Simulation summary

## SrAg2Te2 (space group P-3m1), (11-20) surface, 9.3 Å film
r2SCAN meta-GGA results
surface energy: 0.38 J m⁻²

## Ba2HfSe4 (space group I4/mmm), (100) surface, 10.2 Å film
r2SCAN meta-GGA results
surface energy: 0.40 J m⁻²

## Pb2HgS3 (100) surface (space group C2/m, monoclinic), d_slab = 6.0 Å
PET-OMAD-S (machine-learned potential) results
surface energy: 0.54 J m⁻²

## Ba2H3I (space group P-3m1), (11-20) surface, 8.9 Å film
PET-OMAD-S (machine-learned potential) results
surface energy: 0.36 J m⁻²